First-principles data

crystal; symmetry; system; theory; remark; result
germanium-I; -; point defect Cu_Ge, at the measured lattice, charge 0, spin 1/2, about Cs symmetry, nucleus: Ge with 4 Ge at 2.45 to 2.46 Å, 3.99 Å from the atom with the most spin, mean of 2 alike; DD-PBE0 on HSE06 geometries; "probably depends on the cell's size; sensitive to the k-mesh"; N↑ − N↓ in the atom's Voronoi cell 0.035 electrons
α-quartz silicon dioxide; P3221; Sn_Si–Sn_Si pair, charge -1, spin 1/2, about C1 symmetry, nucleus: Sn with 4 O at 1.93 to 1.97 Å, part of the defect, 1.97 Å from the atom with the most spin; HSE06; a lower, rearranged state exists; "N↑ − N↓ in the atom's Voronoi cell 0.142 electrons; N_s↑ − N_s↓ in the atom's PAW sphere 0.048 electrons; atomic p spin population ρ_p (PAW sphere) 0.014 electrons; integrated d spin density inside the atomic PAW sphere 0.020 electrons; atomic f spin population ρ_f (PAW sphere) 0.018 electrons"
silicon-I; -; Au_Si–Ga_Si pair, charge -1, spin 1/2, about Cs symmetry, nucleus: Au with 3 Si at 2.36 to 2.39 Å and 1 Ga at 2.65 Å, part of the defect, 2.39 Å from the atom with the most spin; r2SCAN on HSE06 geometries; -; N↑ − N↓ in the atom's Voronoi cell 0.174 electrons
4H-SiC; P63mc; S on C's site next to vanadium (V, which isn't a vacancy) on Si's site, 4H polytype, charge +2, spin 1/2, on the quasi-cubic site of C and the quasi-cubic site of Si, about Cs symmetry, nucleus: V with 4 C at 1.88 to 2.33 Å, 1 S at 2.38 Å and 1 Si at 2.61 Å, part of the defect and with the most spin; DD-PBE0 on HSE06 geometries; -; N↑ − N↓ in the atom's Voronoi cell 0.934 electrons
sinoite (disilicon dinitride oxide); -; point defect Sc_Si, charge +1, spin 1, about C1 symmetry, nucleus: Si with 1 O at 1.61 Å and 3 N at 1.71 to 1.76 Å, 1.76 Å from the atom with the most spin; PBEsol on HSE06 geometries; -; N↑ − N↓ in the atom's Voronoi cell 0.002 electrons
cassiterite (stannic oxide); -; point defect Mn_Sn, charge 0, spin 3/2, about D2h symmetry, nucleus: Sn with 6 O at 2.05 to 2.08 Å, 3.15 Å from the atom with the most spin, mean of 2 alike; DD-PBE0 on HSE06 geometries; -; N↑ − N↓ in the atom's Voronoi cell 0.006 electrons
ordered Hf0.5Zr0.5O2; Pc; F_O–Si_Hf pair, polar orthorhombic phase, Hf and Zr in alternate (001) planes, charge 0, spin 1/2, on the O site with 2 Hf and 1 Zr at a mean 2.11 Å, about C1 symmetry, nucleus: Hf with 7 O at 2.03 to 2.26 Å, 3.39 Å from the atom with the most spin; r2SCAN on HSE06 geometries; this charge is never the stable one; N↑ − N↓ in the atom's Voronoi cell 0.010 electrons
m-hafnia; -; Lu_Hf–Cu_i pair, charge -1, spin 1/2, about C1 symmetry, nucleus: Hf with 7 O at 2.07 to 2.28 Å and 1 Cu at 2.69 Å, 2.69 Å from the atom with the most spin; PBEsol on HSE06 geometries; this charge is never the stable one; N↑ − N↓ in the atom's Voronoi cell 0.086 electrons